BEEF-vdW run on tetragonal tantalum ruthenium germanide TaRu₂Ge (space group I4/mmm), (100) surface, 10.3 Å film finished: density of states N(E) averaged over approximately E_F ± 0.2 eV = 0.743 states/eV per atom
GGA-PBEsol run on monoclinic Ti₈C₂N (space group C2/m), (001) surface, 9.0 Å film finished: density of states N(E) averaged over approximately E_F ± 0.2 eV = 1.233 states/eV per atom
HISS run on Fe2CoAl (space group F-43m), (110) surface, 8.0 Å film (remark: doubtful: the cells may be in different spin or electronic states, so their differences needn't come from the stated change) finished: density of states N(E) averaged over approximately E_F ± 0.2 eV = 0.209 states/eV per atom, spin polarization P close to the Fermi level = 18.41 %, maximum spin magnetic moment on a single atom = 3.160 μB
GGA-PBEsol run on Sc5SnBi4 (space group I4/m), (110) surface, 6.6 Å film finished: density of states N(E) averaged over approximately E_F ± 0.2 eV = 0.609 states/eV per atom